1. CdGeAsP [I212121], electrons: HSE06+SOC maximum power factor per unit relaxation time (PF/τ) at room temperature 1.4 ×10¹⁰ W/(m K² s), maximum power factor per unit relaxation time (PF/τ) at 600 K 11 ×10¹⁰ W/(m K² s), maximum power factor per unit relaxation time (PF/τ) at 900 K 33 ×10¹⁰ W/(m K² s)
2. Sc₂Te₃ [Fddd], holes: r²SCAN+SOC (remark: The undoped crystal's own electrons and holes change the coefficient by 10 μV/K or more up to 10¹⁹ per cm³ at 300 K, up to 10²⁰ at 600 K and up to 10²⁰ at 900 K, and the second set's often at heavier doping and lower temperature too. Those values, of which some even have their sign reversed, hang on the overlap, and on giving electrons and holes the same relaxation time. r2SCAN can close a real gap. HSE06 gives these bands a gap of 0.26 eV) maximum power factor per unit relaxation time (PF/τ) at room temperature 2.8 ×10¹⁰ W/(m K² s), maximum power factor per unit relaxation time (PF/τ) at 600 K 7.7 ×10¹⁰ W/(m K² s), maximum power factor per unit relaxation time (PF/τ) at 900 K 13 ×10¹⁰ W/(m K² s)